DFT results

Al2Ru (#63) / rSCAN (remark: doubtful: it includes the strain energy of another functional's geometry) / relative total energy (I4/mmm phase taken as zero): 64.52 meV per atom
D019 titanium trialuminide / WC (remark: doubtful: it includes the strain energy of another functional's geometry) / relative total energy (I4/mmm phase taken as zero): 79.50 meV per atom
PtRh3 (#65) / HSE06 (remark: doubtful: it includes the strain energy of another functional's geometry) / relative total energy (I4/mmm phase taken as zero): 17.17 meV per atom
CuRbS (#139), input structure in space group I-4m2 / PBEsol / relative total energy (I4/mmm phase taken as zero): 0.00 meV per atom
Ni3W (#194) / EAM (force field) / relative total energy (I4/mmm phase taken as zero): 11.93 meV per atom
hcp indium / BEEF-vdW (remark: doubtful: it includes the strain energy of another functional's geometry) / relative total energy (I4/mmm phase taken as zero): 4.58 meV per atom
barium peroxide (#141) / HISS+SOC (remark: doubtful: it includes the strain energy of another functional's geometry) / relative total energy (I4/mmm phase taken as zero): 1563 meV per atom
Pt2CuAl (Cmmm) / PBEsol / relative total energy (I4/mmm phase taken as zero): 50.48 meV per atom / isotropic Poisson ratio (VRH): 0.331 / longitudinal sound speed in the polycrystalline material: 4.758 km s⁻¹ / transverse elastic wave velocity in the polycrystal: 2.393 km s⁻¹ / elastic Debye temperature θ_D: 334.3 K
AuPd2 (#15) / EAM (force field) / relative total energy (I4/mmm phase taken as zero): -3.00 meV per atom
L12 Cu3Pd / WC (remark: doubtful: it includes the strain energy of another functional's geometry) / relative total energy (I4/mmm phase taken as zero): -8.10 meV per atom